Simulation summary

ordered WS$_{0.75}$Se$_{1.25}$ [Cm], Cm ordering, 40% unlike pairs; PET-OMat-S (machine-learned potential) (remark: doubtful: it includes the strain energy of another functional's geometry); formation energy -0.64 eV atom⁻¹